{"formula": "SrNi2TeO6", "sg": "R3", "xc": "DFT (PBEsol)", "largest local magnetic moment (spin contribution) [Bohr magnetons]": 1.312}
{"formula": "(110)-oriented triclinic FeN4 surface", "sg": "P-1, triclinic", "case": "d_slab = 3.6 Å", "xc": "DFT (r2SCAN)", "largest local magnetic moment (spin contribution) [Bohr magnetons]": 2.526}
{"formula": "orthorhombic AgCl3Co", "sg": "Cmc2_1, orthorhombic", "case": "two-dimensional crystal, 1L", "xc": "rVV10", "remark": "not the ground state", "largest local magnetic moment (spin contribution) [Bohr magnetons]": 2.425}
{"formula": "orthorhombic F2OV", "sg": "Pnn2, orthorhombic", "xc": "DFT (PBEsol)", "largest local magnetic moment (spin contribution) [Bohr magnetons]": 0.768}